Compound	Space group	Case	Method	Remark	Highest Γ-point phonon frequency [cm-1]
In$_2$AlPd$_9$	Immm	biaxially strained by +2.4% in the (001) plane	r2SCAN	without LO-TO splitting	246